Compound  Space group  Theory  Result
LaRuRh₂Ga₄  R3̄m  r2SCAN  bare plasma frequency ω_pl 3.94 eV; rms electron group velocity at E_F 5.29 ×10⁵ m/s; electrical resistivity times electron MFP 17.5 ×10⁻¹⁶ Ω m²; minimum plasma frequency 1.98 eV; largest principal value of ω_p 4.62 eV; best-axis ρλ 12.8 ×10⁻¹⁶ Ω m²
Rb₂Ba₃Cu₂Sb₂S₁₀  C2/m  r²SCAN+rVV10  electron band mass 1.10 mₑ
Ni₆Sn₂Si  P6̄2m  r2SCAN  n(Ni 3d) per atom summed over filled states 9.0; occupied Ni 3d band center relative to the Fermi level -1.90 eV; n(Sn 5s) per atom summed over filled states 1.4; occupied Sn 5s band center relative to the Fermi level -8.35 eV; n(Sn 5p) per atom summed over filled states 3.0; occupied Sn 5p band center relative to the Fermi level -3.92 eV
Cs₃Ag₂PdF₉  P3̄m1  r2SCAN  n(F 2p) per atom summed over filled states 5.7; barycentre of the filled part of the F 2p band referenced to the valence band edge E_v -3.92 eV
Pd3Be  Cmcm  r2SCAN  perceptual lightness L* 83; CIELAB red-green coordinate a* -1; b* coordinate in CIELAB colour space 3; chroma in the CIE L*a*b* colour space 3
ScTi2Zn2  C2/m  r2SCAN  bare plasma frequency ω_pl 2.13 eV; rms electron group velocity at E_F 2.50 ×10⁵ m/s; electrical resistivity times electron MFP 28.9 ×10⁻¹⁶ Ω m²; minimum plasma frequency 1.37 eV; largest principal value of ω_p 2.90 eV; best-axis ρλ 16.8 ×10⁻¹⁶ Ω m²
Na2CdGeSe4  C2  r²SCAN+rVV10  mean atomic volume 25.9 Å3/atom
Ta₃NbGa₂C₂  P3m1  r2SCAN  volume-normalised absorption cross-section of a small spherical particle in water over 400–700 nm 12 μm²/μm³; volume-normalised absorption cross-section of a small spherical particle in water over 700–1350 nm 5.7 μm²/μm³